First-principles data

DFT (r2SCAN) gives neutral interstitial Li ($\mathrm{Li_{i}}$) in Ti$_{2}$LaKO$_{6}$ in P4/mmm (cell size N$_{atoms}$ = 40) a largest shift of a host atom of 0.349 Å.